Within DFT-PBE, D023 TiAl3 is found to have a formation energy of -0.41 eV atom⁻¹. In experiments on TiAl3 (γ, I4/mmm), the formation enthalpy is -142.3 kJ/mol.